Simulation summary

Q: What does HSE06 give for the (10-10) surface of Co2PtTe6 (P-31m) (11.6 Å film)?
A: The theoretical electronic band gap is 0.00 eV.

Q: What does AM05 give for Ge2 Hf1 Sc2 (P4/mbm)?
A: The theoretical electronic band gap is 0.00 eV.